InGaZnO4 in the amorphous state, In atom (bonded to 5 O; to 6 O without the defect; 2.36 Å from the defect) at an O vacancy holding one H (charge +1; as H on metal; the missing O was bonded to 3 In and 1 Zn; nearest metals In at 2.1 Å, In at 2.3 Å, In at 2.4 Å, Zn at 2.4 Å and Zn at 3.0 Å) by r²SCAN (remark: not checked against measurements; a learned potential made the glass; without the cell's charged background, about 0.2 eV higher per unit of positive charge; with the core hole its sign may differ) -> In 1s XPS binding energy shift (initial-state approximation) referenced to the mean of all In sites in the defect-free film 0.42 eV, change in the atom's initial-state In 1s binding energy on introducing the defect 0.51 eV